Simulation summary

r2SCAN, from the Fermi surface predicts that Pb4As3 (R-3m) has a ⟨ωp⟩ (r2SCAN) of 4.23 eV.
r2SCAN, from the Fermi surface predicts that SbTe2 (P-3m1) has a ⟨ωp⟩ (r2SCAN) of 7.37 eV.